Calculated properties

HSE06 gives LiCu3S3 in R-3, No. 148 a theoretical band gap of 0.0 eV.

HSE06 predicts that Zn3Sn4VP16O48 in P2, No. 3 has a theoretical band gap of 3.6 eV.

HSE06 predicts that olivine-type LiCoAsO4 has a theoretical band gap of 4.0 eV.

HSE06 gives ErAsSe in Pnma (remark: 4f levels left out) a theoretical band gap of 0.0 eV.